MFM capacitor at V = 0 (film: Pca21 Hf0.5Zr0.5O2 (001), both electrodes: RuO2 (100) with O termination), 8 cation planes thick, ordered alloy, rutile RuO2 strained to fit the film, abrupt single-domain model, polarization counted from cubic fluorite, with 1/2 O removed and 1/2 N added for each outermost cation at its top interface, polarized toward the top interface, at the interface that the polarization points toward / r²SCAN+rVV10 (remark: not checked against measurements; an electrode reconstructed; the film became distorted at an interface; the film reconstructed here) / areal density of N-N bonds 1.3 per nm² / shortest length of N-N bonds 1.20 Å / mean length of N-N bonds 1.20 Å